DFT (PBEsol) gives the Cd_In defect in Au6In (No. 123) (site fraction 1/4) (remark: doubtful: the k-mesh, or the interpolation on it, may be too coarse) an electronic density of states near the Fermi level (within about 0.4 eV) of 0.309 states/eV per atom.

DFT (PBEsol) predicts that BaAuZnIn (No. 160) has a calculated E_gap of 0.0 eV.

DFT (r2SCAN) gives the v_Sr^{×} defect (site 1 of 2) in Sr4HfCoO8 (No. 65) (28-atom simulation cell) a net spin magnetic moment per cell of 4 μ_B and a max. atomic spin moment ms of 1.374 μ_B.

hybrid DFT (HSE06) gives the (110) surface of MgPdAu6 (Fmmm) (7.0 Å film) a calculated E_gap of 0.0 eV.

DFT (PBEsol) gives the (010) surface of Ta3TiC3Si (Cm) (6.1 Å film) an E_surf of 2.8 J/m^2.

hybrid DFT (HSE06) gives a neutral Nb vacancy (next to 7 Mn, 6 Nb and 1 Ru) in Nb6Mn5Ru (Immm) (24-atom cell, from the pure elements) (remark: doubtful: it includes the strain energy of another functional's geometry) a ΔEf of 4.4 eV.

GFN1-xTB (tight binding) gives Al5GaNP3As2 (No. 6) a longitudinal acoustic velocity (polycrystalline average) of 5.962 km/s, a polycrystalline transverse sound velocity of 3.222 km/s and a Debye temperature derived from elastic moduli of 394.3 K.

hybrid DFT (HSE06) predicts that the Ga_Al defect in In2AlN3 (No. 186) (site fraction 1/8) has a calculated largest energy gap near the Fermi level of 1.506 eV and a calculated energy gap between occupied and unoccupied states of 1.506 eV.

hybrid DFT (HSE06) gives the (11-20) surface of Y5N (R-3m) (6.9 Å film) (remark: doubtful: it includes the strain energy of another functional's geometry) an E_surf of 1.2 J/m^2.

PET-OMAD-S (machine-learned potential) predicts that Y6AsSe5 (C2/m) has a formation energy of -1.8 eV/atom.

DFT (PBEsol) gives Li17CoO18 (No. 160) (long dopant–dopant distance) (remark: doubtful: the cell isn't fully relaxed) a net spin magnetic moment per cell of 4 μ_B, a max. atomic spin moment ms of 2.650 μ_B and an energy change ΔE on forming the pair from isolated defects of -3.423 eV.

DFT (r2SCAN) predicts that a neutral Pd vacancy (11-fold site) in PtPd5As (P4/mmm) (28-atom cell) has an electronic density of states near the Fermi level (within about 0.4 eV) of 0.749 states/eV per atom.

DFT (PBEsol) predicts that Ca2PdZn7 (No. 115) (remark: doubtful) has an electronic density of states near the Fermi level (within about 0.4 eV) of 0.396 states/eV per atom.

hybrid DFT (HSE06) gives Ti substituting for Mg in MgAl2O4 (Cmcm) (1 in 6) a calculated largest energy gap near the Fermi level of 4.280 eV, a calculated energy gap between occupied and unoccupied states of 2.300 eV, a net spin magnetic moment per cell of 2 μ_B and a max. atomic spin moment ms of 1.466 μ_B.

r2SCAN+D3(BJ) predicts that WSeS (Cm) has an incompressibility of 56 GPa.

DFT (PBEsol) predicts that the (100) surface of Sr2IrCuO6 (I4/m) (5.3 Å film) (remark: not the ground state) has a conduction band minimum below the vacuum level of 4.4 eV.